Simulation summary

HfCl4 [P-1], neutral Hf vacancy, 30-atom cell
functional: HSE06@PBE
calculated gap between filled and empty levels: 2.496 eV

HfSSe [P2/m, No. 10], Nb(Hf) (next to 4 S and 2 Se), biaxially strained by -3% in (100) (hexagonal {0001}), doped at 1 in 8
functional: DFT-LDA
calculated gap between filled and empty levels: 0.000 eV

In7PAs6 [R3, No. 146]
functional: DFT (PBEsol)
calculated gap between filled and empty levels: 0.000 eV

ordered Sn0.25Ge0.75 [Pmn2_1, No. 31]
functional: r2SCAN meta-GGA
calculated gap between filled and empty levels: 0.000 eV

ordered Mo0.5W0.5S2 [P-6m2, No. 187], neutral Mo(i), biaxial ε_∥ = -1% on (0001), 24 atoms/cell
functional: PBE0
calculated gap between filled and empty levels: 0.000 eV

YRh3C [Pm-3m, No. 221], neutral V(C), supercell of 40 atoms
functional: PBE0
calculated gap between filled and empty levels: 0.000 eV

Hg3Zn3S5Se [P3m1]
functional: DFT-LDA
calculated gap between filled and empty levels: 0.000 eV

WMoS2Te2 [P3m1]
functional: vdW-DF-cx
calculated gap between filled and empty levels: 0.101 eV

ordered Si0.5Ge0.5 [P-3m1, No. 164], Al(Si) (next to 4 Si), 1 out of 16
functional: DFT-LDA
calculated gap between filled and empty levels: 0.000 eV

ordered In0.5Al0.5Sb [P3m1, No. 156], neutral In(Sb) (next to 1 Al and 3 In), supercell of 36 atoms
functional: DFT (PBEsol)
calculated gap between filled and empty levels: 0.000 eV

In2AlSb3 [I-4m2, No. 119]
functional: PBE+D3(BJ)
calculated gap between filled and empty levels: 0.000 eV

Cd2HgSeTe2 [P3m1, No. 156], As(Te) (next to 3 Cd and 1 Hg), dopant: As, 25%
functional: DFT (PBE)
calculated gap between filled and empty levels: 0.000 eV

MoSSe, Cl(Se) in a sheet, dopant: Cl, 14.3%
functional: DFT (PBEsol)
calculated gap between filled and empty levels: 0.000 eV

FeNbO4 [Cmmm], neutral Fe-on-Nb antisite, 36-atom cell
functional: DFT (PBE)
calculated gap between filled and empty levels: 0.127 eV
calculated widest gap near the Fermi level: 0.346 eV
measured: undoped FeNbO4 (phase not stated): optical gap 2.05 eV (indirect, photoelectrolysis quantum efficiency)

ordered InSb0.5As0.5 [P-4m2, No. 115], neutral Sb(As), supercell of 32 atoms
functional: r2SCAN meta-GGA
calculated gap between filled and empty levels: 0.000 eV

antifluorite Mg2Ge [Fm-3m], Sb substituting for Ge, 1 in 8
functional: PW91
calculated gap between filled and empty levels: 0.000 eV

ordered GaSe0.75S0.25 [P3m1, No. 156], neutral Se(S) (site 1 of 2), supercell of 48 atoms
functional: HSE06@PBE
calculated gap between filled and empty levels: 1.657 eV

InGa3Al2P6 [P1, No. 1], neutral P(i), supercell of 24 atoms
functional: DFT (PBE)
calculated gap between filled and empty levels: 0.000 eV

Ca3Ag3PAs2 [P3, No. 143]
functional: DFT (PBEsol)
calculated gap between filled and empty levels: 0.000 eV

GaAlSb2 [R3m], Ge substituting for Sb (next to 1 Al and 3 Ga), 1 in 32
functional: DFT (PBE)
calculated gap between filled and empty levels: 0.000 eV
calculated widest gap near the Fermi level: 0.205 eV

K5SnAs3 [P2_1/c, No. 14], neutral V(As) (6-fold site), supercell of 36 atoms
functional: HSE06 hybrid DFT
calculated gap between filled and empty levels: 0.500 eV
net spin moment of the cell: 1 μB
largest spin moment on one atom: 0.112 μB

CsCdF3 [R-3m, No. 166], Au(Cd), ε_biaxial = +3%, strain plane (111) in the ordered-cell basis, Au doping level 25%
functional: HSE06@PBE
calculated gap between filled and empty levels: 2.379 eV
net spin moment of the cell: 1 μB
largest spin moment on one atom: 0.601 μB

HfSn3S8 [P2/m], As substituting for S (site 2 of 4), 12.5% As
functional: HSE06 hybrid DFT
calculated gap between filled and empty levels: 0.000 eV

Mo4S7Se [P3m1], Br substituting for S (site 5 of 7), 14.3% Br
functional: LDA (VWN)
calculated gap between filled and empty levels: 0.000 eV

Ga7AlP6Sb2 [Pm], neutral Ga-on-Sb antisite (next to 2 Al and 2 Ga), 32-atom cell
functional: HSEsol
remark: doubtful: the step to a band edge, which was taken from another method's bands, may not hold here
calculated gap between filled and empty levels: 0.000 eV

GeSSe [P3m1]
functional: HSEsol
calculated gap between filled and empty levels: 0.110 eV

Ge4SSe3 [Pm], Bi substituting for Se (site 3 of 3), 16.7% Bi
functional: rev-vdW-DF2
calculated gap between filled and empty levels: 0.000 eV

GeBi2Sb2Se7 [P3m1]
functional: rVV10
calculated gap between filled and empty levels: 0.106 eV

Co4GeSi3 [R3], Cu substituting for Co (next to 6 Co, 1 Ge and 6 Si), 1 in 16
functional: DFT-LDA
calculated gap between filled and empty levels: 0.000 eV

ordered Si0.5Sn0.5 [P-6m2, No. 187]
functional: DFT (PBEsol)
calculated gap between filled and empty levels: 0.074 eV

Ir2ZnB2 [I4/mmm, No. 139]
functional: HSE06 hybrid DFT
calculated gap between filled and empty levels: 0.000 eV

MnBi2Se2Te2 [R-3m, No. 166], neutral V(Se), supercell of 28 atoms
functional: DFT-LDA
calculated gap between filled and empty levels: 0.096 eV